HSE06@PBE predicts that the (110) surface plane of SnSeS (Imma) (13.5 Å film) has a calculated smallest direct gap of 1.210 eV.
r2SCAN+D3(BJ) gives a neutral selenium monovacancy (V_Se) in Cu2SeTe (Pmm2) (32-atom cell) a mean outward shift of the defect site's first shell of neighbours of 0.139 Å and a largest shift of a host atom of 0.683 Å.
PBE gives ZnCdSn2O6 (R3) a calculated band gap of 1.21 eV.
LDA gives neutral interstitial indium (In_i) in InGaPSb (R3m) (28-atom cell, from the pure elements) (remark: doubtful: it includes the strain energy of another functional's geometry) a formation energy of 0.89 eV.